Compound & System & Theory & Remark & Net Rh growth per cycle (400 °C) [atoms/nm²] \\
\hline
Rh deposition on a Rh(211) substrate by thermal ALD with sequential exposures to Rh(C5H5)(1,3-C4H6) and NH₃ & doses: 10 Pa for 2 s then 100 Pa for 10 s, with 5 s purges & a mean-field microkinetic model on r2SCAN+rVV10//rev-vdW-DF2 (worse than guessing on published processes) & this model missed its lab check; every site acts as a step edge in the model; the precursor already loosens a ligand as it lands; the model has no sink for the precursor's carbon, so any that stays limits growth; the slab's lower magnetic state isn't used; self-limited growth & 1.9 \\